DFT results

DFT (r2SCAN) run on lanthanum nickel antimonide La2NiSb in Pnma, orthorhombic, -2% uniaxial strain along [001] finished: cell volume per atom = 27.6 Å^3/atom